When OH on the bare tungsten (110) surface (0.88 intact molecules per nm²) is calculated with rev-vdW-DF2, the shortest bond from adsorbate O to surface W is 2.13 Å.